reaction RhCp(CO)2* → Rh(cyclo[CCHCHCHCH])(CO)2* + H* on Rh(100) / optB88-vdW//rev-vdW-DF2 (remark: this method puts whole depositions too far uphill; an adsorbate's ring lies on the surface, and has nearly left its metal) / reaction energy for separately adsorbed reactants and products: -0.58 eV
hafnium zirconate (HfZrO4) (Pc, #7), Al-for-Zr substitution next to an Y-for-Zr substitution, ordered alloy, lowest-energy configuration for each charge state / HSE06 (remark: not checked against measurements) / lowest eigenvalue of the elastic dipole tensor in charge state 0 (positive for lattice expansion): 4.1 eV / middle principal value of the elastic dipole tensor Pij at q = 0 (positive = expands the crystal): 6.4 eV / largest eigenvalue of the defect force-dipole tensor at charge 0 (positive when the defect expands the lattice): 14.9 eV
monoclinic HfO2 (P21/c), Lu on Hf's site next to Nb on Hf's site, charge -1, spin 1/2, about C1 symmetry, nucleus: Hf with 7 O at 2.04 to 2.24 Å, 3.41 Å from the atom with the most spin / HSE06 (remark: hardly checked against measurements for such a metal; the isotropic part lacks core polarization) / smallest-magnitude principal value of the ¹⁷⁷Hf hyperfine tensor: 17.4 MHz / principal component of A(¹⁷⁷Hf) with the second-largest magnitude: 18.1 MHz / ¹⁷⁷Hf A-tensor eigenvalue of largest magnitude: 19.0 MHz
bare α-Al2O3(0001), reaction AlCl3(TMEDA)* + 3 H* (on O) → Al vacancy holding 3 H + AlCl3(TMEDA)(g) (TMEDA = tetramethylethylenediamine) at a top Al atom (originally bonded to 3 O), 1.37 nm² cell / rev-vdW-DF2//r²SCAN+rVV10 (remark: not checked against measurements; a state may be metastable) / ΔE_des of the etch product: 3.25 eV
zinc(II) oxide (ZnO), N-for-O substitution next to a Zn self-interstitial, charge +1, C1 symmetry, atom: the defect's N, with 5 Zn as neighbours / r2SCAN / largest eigenvalue of the on-site force-constant matrix (all other atoms held fixed): 19.8 eV/Å² / on-site force constant along the intermediate principal axis (all other atoms fixed): 16.1 eV/Å² / on-site IFC (softest axis, other atoms fixed): 12.7 eV/Å²
Cu (Fm-3m), randomly placed In atoms on Cu sites, 5.8 per 100 lattice sites, atoms at rest, averaged over directions / LDA + Kubo-Greenwood on PBEsol geometries / residual resistivity ρ0: 3.7 μΩ·cm / concentration-normalised residual resistivity of the defects: 0.64 μΩ cm per % of sites
clean Ru(0001), band of the bend of CH bonded to two C and two Ru (mixed with the bend of CH bonded to two C and Ru; the higher in wavenumber of 2 such; one mode per cell) at the reacting site after the step RuCp2 → Ru(C5H5)* + C5H5*, cell area 1.0 nm² / r²SCAN+rVV10 (remark: not checked against measurements; the product may have lower forms) / out-of-plane IR intensity per cell: 0.1 km/mol
β-Si3N4(0001) with 6.0 NH2 and 6.0 NH per nm², etch step (*N)SiF3 + HF(g) + MeOH(g) → *NH + CH3OH(g) + SiF4(g) (HF breaking the last Si-N back bond, with MeOH as the proton's relay; once the site has reacted with 2 HF; the site also has a dative bond), 1.50 nm² cell / r²SCAN+rVV10 (remark: the reference surface relaxed to a lower form) / highest occupied level of the slab relative to the vacuum level before reaction: -4.97 eV / lowest unoccupied level of the slab relative to the vacuum level before reaction: -0.90 eV / top of the slab's occupied states relative to vacuum at the end of the step, with any evolved gas removed: -4.28 eV / E_LUMO − E_vac of the slab (after the step, any gaseous product desorbed): -0.55 eV
amorphous indium zinc oxide with an atomic In:Zn ratio of 5:1, In atom (bonded to 5 O; 2.92 Å from the defect) at an O vacancy holding two H (charge 0; as two H on metals; the missing O was bonded to 3 In; nearest metals In at 1.8 Å, In at 2.2 Å, In at 2.3 Å, In at 3.1 Å and In at 3.3 Å) / HSE06 on r²SCAN geometries (remark: such values missed their lab check, which had only other elements; a learned potential made the glass; includes a lasting rearrangement of the glass) / ¹¹⁵In quadrupolar coupling constant C_Q: -266 MHz
bixbyite indium sesquioxide, Be-for-In substitution, charge 0, spin 1/2, on the In site with 6 O at a mean 2.19 Å, about C1 symmetry, nucleus: In with 6 O at 2.18 to 2.20 Å, 3.7 Å from the atom with the most spin / DD-PBE0 on HSE06 geometries (remark: a lower, rearranged state exists; the isotropic part lacks core polarization) / ¹¹⁵In isotropic hyperfine constant: -13.4 MHz / anisotropic ¹¹⁵In hyperfine interaction constant b (A∥ = a + 2b): -0.40 MHz
the reaction Ru(chd)(CO)3* → Ru(chd)(CO)2* + CO* on Al-terminated RuAl(100) precovered with 22.3 Ru per nm², 1.61 nm² cell, chd: 1,3-cyclohexadiene / r²SCAN+rVV10//rev-vdW-DF2 (remark: the same calculation in rev-vdW-DF2 missed its lab check on clean surfaces' barriers; the surface itself rearranges; may include the slab's own magnetism; the layer rearranges into a higher form than its reference, and a lower one may exist; an adsorbate's ring lies on the surface, and has nearly left its metal; it may split as it lands; the barrier may be too high, as the path starts above the reactants' lowest state; the search may have missed a lower arrangement of the layer) / activation energy from the adsorbed reactant: 0.43 eV
aluminium nitride (AlN), Tc-for-Al substitution, charge -2, spin 2, about Cs symmetry, nucleus: Al with 4 N at 1.81 to 1.92 Å, 3.27 Å from the atom with the most spin, mean of 2 alike / DD-PBE0 on HSE06 geometries (remark: the isotropic part lacks core polarization) / ²⁷Al isotropic hyperfine coupling constant: 3.17 MHz / b(²⁷Al) = (A∥ − A_iso)/2: -0.38 MHz
the aqueous cleavage of the Ge-Si bond of GeH(OH)2-SiH3 (a cluster model of SiGe) by OH⁻ with N(CH3)4⁺, 3 further explicit waters, etchant at 1 mol/L, its parts already together, associative path / LC-ωPBE-D3(BJ)/SMD//B3LYP-D4 (remark: this method missed its lab check; the change with temperature is unreliable; ωB97M-V's barriers for Ge and SiGe are far above those from measured etch rates) / log10 of the Eyring rate constant per bond (s⁻¹) at 80 °C and 1 M preassociated etchant: -1.7
amorphous Ga-Zn oxide (Ga:Zn = 1:1), interstitial H (charge 0; as H on metal; nearest metals Zn at 1.8 Å, Ga at 2.6 Å, Ga at 2.7 Å, Ga at 2.8 Å and Ga at 2.9 Å) / HSE06 (remark: not checked against measurements; a learned potential made the glass) / energy relative to the mean of the two neighbouring charge states, positive if this form is never stable, counting only the hydride at -1: 1.90 eV
non-crystalline Zr2Al2O7, reaction Zr-O + H2 → Zr-H + H-O of one molecule with one Zr-O bond, transition state at one 2.23 Å bond chosen for its low TS energy, attacked Zr coordinated by 7 O, leaving O by 3 Zr at 87° and 146° to that bond / r²SCAN+rVV10 (remark: a learned potential made the glass; other bonds change too) / atoms-in-molecules (AIM) charge on the Zr undergoing attack: 2.56 e / Bader charge on the leaving O atom: -1.27 e / Bader charge q of the attacking H from the incoming molecule: -0.43 e / QTAIM charge of the transferred H atom: 0.41 e
amorphous 2:3:1 indium-gallium-zinc oxide, Ga atom (neighbours O at 1.81, 1.85, 1.85 and 1.94 Å; nearest metal In at 3.05 Å; 2.7 Å from the defect) at interstitial H (charge +1; as a hydroxyl; nearest metals Ga at 2.5 Å, In at 2.6 Å, Ga at 2.7 Å, In at 2.9 Å and Ga at 2.9 Å) / r²SCAN ΔSCF (remark: not checked against measurements; a learned potential made the glass; without the cell's charged background, about 0.2 eV higher per unit of positive charge) / Ga 2p core-level shift (CLS) from the mean Ga binding energy in the pristine film: 0.12 eV
indium gallium zinc oxide (InGaZnO4), O knock-on, layered, Ga/Zn-ordered structure, axes b < a < c, bonded to 3 In and 1 Zn, 182-atom cell at 0 K, kicked about 3° off [001], 60° from pointing at a bonded neighbour, on a line that passes 1.7 Å from the Zn atom 4.1 Å ahead / r²SCAN molecular dynamics / maximum PKA displacement at a recoil energy of 11.9 eV: 2.56 Å / maximum PKA displacement at a recoil energy of 13.1 eV: 2.86 Å
Si0.5Ge0.5(100)-2×1 with one H saturating the dangling bond of each dimer atom, etch step (*Si)2(*SiH)GeH → the surface without it + GeH2(g) (GeH2 leaving, with its neighbour's H), at the Ge that starts bonded to H at 1.54, Si at 2.40, Si at 2.41 and Si at 2.44 Å, whose 2.41 Å bond breaks, whose 2.40 Å bond breaks, whose 2.44 Å bond breaks, 1.22 nm² cell / RPBE//r²SCAN+rVV10 (remark: not checked against measurements; one random arrangement of the alloy) / reaction energy (to the separated products, at the best site found): 5.05 eV
amorphous indium zinc oxide with an atomic In:Zn ratio of 1:1, Zn atom (bonded to 3 O; 3.83 Å from the defect) at an O vacancy (charge +2; the missing O was bonded to 1 In and 2 Zn; nearest metals Zn at 2.0 Å, Zn at 2.1 Å, In at 2.2 Å, Zn at 3.4 Å and Zn at 3.6 Å) / r2SCAN (remark: such values missed their lab check; a learned potential made the glass) / ⁶⁷Zn quadrupole coupling constant (C_Q): 54.4 MHz / quadrupolar asymmetry: 0.18
V_O near the Al2O3/Si(001) interface, bottom Si(001)/a-Al2O3 interface #2, 6.7 Å into the a-Al2O3, site bonded to 3 Al / HSE06 (remark: one site in one model; a lower structure may be missing; this method missed its lab check; includes rebonding) / ΔQ (+2/+1): 6.2 amu^½ Å
InAl7N8 (Cm), Li on In's site, an ordered alloy / DD-RSH-CAM (remark: a further charge may be stable) / maximum stable charge state, q_max: 4 e / lowest stable net charge: -2 e
RuSi (Pm-3m), under a constant hydrostatic pressure of 4 GPa, in tension along [100], other stresses relaxed, stress and strain counted from the hydrostatic state / r2SCAN (remark: not checked against measurements; approximate; only a few wavevectors were tested) / critical true stress σc (phonon instability occurs first): 29.5 GPa / tensile ε_eng at instability onset: 8.7 %
aqueous complexation of [Rh(H2O)6]³⁺ with the dianion C2O4²⁻ yielding [Rh(C2O4)(H2O)4]⁺ plus 2 H2O, ligand, in any protonation state: oxalate / r²SCAN-D4/SMD//B3LYP-D4 with 12 explicit outer waters (remark: the same calculation in ωB97M-V/SMD missed its lab check; the method's mean absolute error on like measurements is 2.9 log units) / log10 of the stability constant at 25 °C: 16.2
β-Ga2O3 (C2/m), Ta on Ga's site, octahedral Ga site, charge +2 / PBEsol (partly with r²SCAN force constants) + T-matrix (remark: not checked against measurements; the defect's scattering is probably a little low; a charged defect's resonance can depend on the cell's size) / frequency of the lowest phonon-scattering resonance, sharp or broad, determined from scattering phase shifts: 2.1 THz
•N≡Al2Ga dangling bond with an added F, near the interface of Si3N4 on polar-face Al0.25Ga0.75N, 1.0 Å deep in Al0.25Ga0.75N, interface 2, N-face (000-1) Al0.25Ga0.75N/Si3N4 / HSE06 (remark: one site in one model; shallow levels aren't counted; a lower structure may be missing; the passivant doesn't stay bonded at the defect; the defect moves or rebonds away from this site; a nearby site is lower; a lower state of another sort isn't counted; its depth differs with its charge) / stable defect charge at EF − EV = 0, with EV that of Al0.25Ga0.75N: 0.00 e / stable charge state for the Fermi level at the Al0.25Ga0.75N conduction band minimum: -2 e
polar orthorhombic (Pca21) HfO2 with Mg on 3.12% of the cation sites, compensating vacancies on 1.56% of the O sites and uncompensated vacancies on 1.56% of the O sites, stress-free, one quasi-random Hf31MgO62 cell, uniform polarization reversal through the tetragonal structure / PBEsol (remark: not checked against measurements) / ΔE(reversed − initial), same dopant site occupancy: 17.3 meV per formula unit / spontaneous polarization Ps (half the switched charge along c): 50.6 μC/cm2
6-atom niobium cluster supported on bare β-Mo2N(001), most stable structure located, not reacted with the substrate / PBEsol (remark: the same calculation in r2SCAN+rVV10 missed its lab check; rests on an intact structure that is metastable against reacting with the surface) / energy per atom to break the cluster up completely into isolated adatoms on the surface: 0.80 eV / adatom detachment energy (one atom, final state an isolated adatom): 1.12 eV / energy per metal atom referenced to the bulk phase of the metal: 0.82 eV / energy to split into supported clusters of 4 and 2 atoms: 1.37 eV / energy to split into supported clusters of 3 and 3 atoms: 2.16 eV
oxygen vacancy (V_O) close to the interface between amorphous La2O3 and amorphous HfO2, 5.8 Å into a-La2O3 from interface 2, 4 La neighbors, EF = E_VBM(a-La2O3), O2 molecule reference / HISS (remark: one site in one model; includes a wider rearrangement of the stack; not converged with the cell's size; a lower structure may be missing; not checked against measurements) / E_f (q = +2): -1.62 eV
SiH4* dissociation into SiH3* + H* on the Ir(111) surface at an acac coverage of 1.9 nm⁻², 1.61 nm² cell, acac: acetylacetonate / harmonic transition-state theory on optB88-vdW//rev-vdW-DF2 (remark: the same calculation in rev-vdW-DF2 missed its lab check on clean surfaces' barriers; an adsorbed state may be short-lived; it may split as it lands; the path may rise further; only an estimate, as no saddle converged) / log₁₀ of the forward rate constant kf (s⁻¹) at 200 °C: 10.0 / log₁₀ of the forward rate constant kf (s⁻¹) at 300 °C: 10.3 / log₁₀ of the forward rate constant kf (s⁻¹) at 400 °C: 10.5
rhodium monosilicide (RhSi) (Pnma, #62), O atoms dispersed at random in the lattice interstices, concentration of 12.0 per 100 host sites / LDA on PBEsol geometries (remark: a cell changed shape, which a film might not allow) / N(EF): 0.33 states/(eV atom)
hydrogen impurity at the CSL Σ5 (310)[001] symmetric tilt boundary in fcc gold, solute at its minimum-energy site, area per solute 0.54 nm² / r2SCAN / shortest H-Au distance from the solute: 1.80 Å / q_Bader of the H solute: -0.02 e / Voronoi volume of the H solute: 13.0 Å^3
oxygen vacancy near the interface of (0001)-oriented GaN with HfO2, 2.5 Å into the amorphous HfO2 from interface 1, the Ga face, (0001), of GaN against HfO2, total charge +1, reaction: H in the O vacancy → the vacancy + H on a nearby anion / r2SCAN (remark: one path at one site in one model; not checked against measurements) / barrier for the forward reaction: 2.37 eV